{"formula": "Ge4S7Se", "sg": "P3m1", "case": "P substituting for S (site 2 of 7), 3.57% P", "xc": "PBE+D3(BJ)", "lattice parameter a [Å]": 3.428, "unit cell dimension c [Å]": 23.07, "average distance from the impurity site to the 3 nearest atoms [Å]": 2.436, "lattice volume change on a per-atom basis [%]": -0.406}
{"formula": "HgZnSSe", "sg": "P3m1", "xc": "DFT (PBEsol)", "lattice parameter a [Å]": 4.023, "unit cell dimension c [Å]": 6.786, "calculated density [g/cc]": 6.580, "average nearest-neighbor distance [Å]": 2.441, "minimum interatomic distance [Å]": 2.410}
{"formula": "Al2Sn", "sg": "#180", "xc": "DFT (PBEsol)", "lattice parameter a [Å]": 5.147, "unit cell dimension c [Å]": 7.906, "calculated density [g/cc]": 4.742, "average nearest-neighbor distance [Å]": 2.941, "minimum interatomic distance [Å]": 2.931}
{"formula": "indium(III) arsenide", "case": "(110)-cut slab, thickness t ≈ 9 Å", "xc": "DFT (PBE)", "lattice parameter a [Å]": 4.375, "cell parameter along the b axis [Å]": 6.187, "average nearest-neighbor distance [Å]": 2.659, "thickness excluding van der Waals radii [Å]": 7.124}